Computed values

[HSE06, intrinsic part, bands filled at 300 K] Bi₂SbAs in Fd3̄m: spin Hall conductivity in HSE06 = 1251 ħ/e S/cm, spin Hall conductivity in HSE06 with the spin along its own flow = 0 ħ/e S/cm
[HSE06, intrinsic part, bands filled at 300 K] ZrAu3 in Pmmn: spin Hall conductivity in HSE06 = 322 ħ/e S/cm, spin Hall conductivity in HSE06 with the spin along its own flow = 104 ħ/e S/cm
[HSE06, intrinsic part, bands filled at 300 K] hP6-WB₂: spin Hall conductivity in HSE06 = -600 ħ/e S/cm, spin Hall conductivity in HSE06 with the spin along its own flow = 158 ħ/e S/cm
[HSE06, intrinsic part, bands filled at 300 K] ThBiSb in I4/mmm: spin Hall conductivity in HSE06 = 59 ħ/e S/cm, spin Hall conductivity in HSE06 with the spin along its own flow = 459 ħ/e S/cm
[HSE06, intrinsic part, bands filled at 300 K] AgPbBi₃Te₃ in Pm3̄m: spin Hall conductivity in HSE06 = 663 ħ/e S/cm, spin Hall conductivity in HSE06 with the spin along its own flow = 0 ħ/e S/cm
[HSE06, intrinsic part, bands filled at 300 K] HfTaCP in R3m: spin Hall conductivity in HSE06 = -431 ħ/e S/cm, spin Hall conductivity in HSE06 with the spin along its own flow = 126 ħ/e S/cm
[HSE06, intrinsic part, bands filled at 300 K] TlAgTe2 in I-42d: spin Hall conductivity in HSE06 = -1 ħ/e S/cm, spin Hall conductivity in HSE06 with the spin along its own flow = 3 ħ/e S/cm
[HSE06, intrinsic part, bands filled at 300 K] KPtBi in P2₁3: spin Hall conductivity in HSE06 = 217 ħ/e S/cm, spin Hall conductivity in HSE06 with the spin along its own flow = 26 ħ/e S/cm
[HSE06, intrinsic part, bands filled at 300 K] Ta₁₂C₇N in P1: spin Hall conductivity in HSE06 = -871 ħ/e S/cm, spin Hall conductivity in HSE06 with the spin along its own flow = 468 ħ/e S/cm
[HSE06, intrinsic part, bands filled at 300 K] Bi₂Sb₂Te₃ in R3̄m: spin Hall conductivity in HSE06 = 418 ħ/e S/cm, spin Hall conductivity in HSE06 with the spin along its own flow = 206 ħ/e S/cm
[HSE06, intrinsic part, bands filled at 300 K] BiCuTe in Pnma: spin Hall conductivity in HSE06 = 150 ħ/e S/cm, spin Hall conductivity in HSE06 with the spin along its own flow = 33 ħ/e S/cm
[HSE06, intrinsic part, bands filled at 300 K] PaGe₃ in Pm3̄m: spin Hall conductivity in HSE06 = -511 ħ/e S/cm, spin Hall conductivity in HSE06 with the spin along its own flow = 0 ħ/e S/cm
[HSE06, intrinsic part, bands filled at 300 K] CdBiSb in P1: spin Hall conductivity in HSE06 = 437 ħ/e S/cm, spin Hall conductivity in HSE06 with the spin along its own flow = 435 ħ/e S/cm
[HSE06, intrinsic part, bands filled at 300 K] MgRu2Ir3 in P4/mmm: spin Hall conductivity in HSE06 = 847 ħ/e S/cm, spin Hall conductivity in HSE06 with the spin along its own flow = 133 ħ/e S/cm
[HSE06, intrinsic part, bands filled at 300 K] Ir₂ZnSn₂ in Pmmn: spin Hall conductivity in HSE06 = 526 ħ/e S/cm, spin Hall conductivity in HSE06 with the spin along its own flow = 87 ħ/e S/cm